1. TaInS2 in P-6m2: r2SCAN+rVV10 volume 21 Å³ per atom
2. Na2PdS2 in Cmc21: optB86b-vdW volume 20 Å³ per atom
3. LiGaS2 in I-42d: vdW-DF3-opt2 net spin moment 0.0 μ_B/atom
4. Fr2GeTe5 in I4/mcm, no spin: r2SCAN+rVV10 G 7.4 GPa, Young modulus 19.5 GPa
5. HgF2 in I41/amd: GGA-PBE formation energy -1.4 eV/atom; vs measured: HgF2 (Fm-3m): formation enthalpy = -422.58 kJ/mol (298 K)
6. TiLiO2 in I4_1/amd: r²SCAN largest atomic magnetic moment 0.29 μB, volume magnetization μ_0M 0.00 T, energy gain of the FM state over the most stable alternative spin configuration -5 meV per magnetic atom
7. Ni11Mg in Cmmm: r²SCAN largest atomic magnetic moment 0.86 μB, volume magnetization μ_0M 0.65 T, magnitude of the spin polarisation of the Fermi-level density of states 70 %, energy gain of the FM state over the most stable alternative spin configuration 70.2 meV per magnetic atom
8. MoSm2SiO8 in I-4: r²SCAN (remark: 4f moments left out) net spin moment 0.0 μ_B/atom
9. SnHgSr in P6_3mc: r²SCAN volume 29 Å³ per atom
10. BiAuK2 in Cmcm: r²SCAN calculated density 5.66 g cm⁻³, energy above the convex hull of competing phases -29 meV atom⁻¹, crystal binding energy relative to isolated atoms 2.38 eV/atom
11. AgCsSe in I4/m: HSE volume 46 Å³ per atom
12. CdSiF6 in R-3: r2SCAN+rVV10 G 7 GPa, Young modulus 20 GPa
13. PtLa4Si2 in I-42d: r²SCAN volume 28 Å³ per atom
14. Li9Ge2B in P6/mmm: r²SCAN calculated density 2.21 g cm⁻³, energy above the convex hull of competing phases 196 meV atom⁻¹, crystal binding energy relative to isolated atoms 2.47 eV/atom, electronic DOS g(E_F) 0.14 per eV per atom
15. Ni2Se3S in P21: r2SCAN+rVV10 net spin moment 0.0 μ_B/atom
16. Ga2CuZr2Lu in Cmcm, spin-unpolarized: r²SCAN volume 20 Å³ per atom
17. ThTe3 (thorium tritelluride) in P2_1/m: rev-vdW-DF2 volume 35 Å³ per atom
18. Mn(OH)3 in Cc: r2SCAN+U+rVV10 largest atomic magnetic moment 3.40 μB, volume magnetization μ_0M 0.90 T, energy gain of the FM state over the most stable alternative spin configuration 18 meV per magnetic atom
19. VBa2O4 in P2_1/c: r2SCAN+U calculated density 5.33 g cm⁻³, energy above the convex hull of competing phases -8 meV atom⁻¹
20. PtRhKSb2 in P4/nmm: r²SCAN calculated density 7.53 g cm⁻³, crystal binding energy relative to isolated atoms 3.90 eV/atom, electronic DOS g(E_F) 0.59 per eV per atom
21. HgSc3N in Pm-3m: GGA-PBE volume 18 Å³ per atom
22. BiIr3Zr3Sb2 in P3m1: r2SCAN+D4 volume 21 Å³ per atom
23. Cs3GaF6 in C2/m: r2SCAN+rVV10 formation energy -3.1 eV/atom
24. Rb2PdSb2 in Cmcm: mBJ calculated TB-mBJ direct–fundamental bandgap difference ΔE_g 0.14 eV